Calculated properties

Q: What does DFT (r2SCAN) give for Ir1 Ti3 Zr2 [R3̄m]?
A: The rigidity modulus is 57.4 GPa, the elastic modulus is 152 GPa, the Poisson's ratio is 0.32, the calculated density is 7.83 g/cm³, the bulk modulus is 141 GPa and the universal anisotropy is 0.37.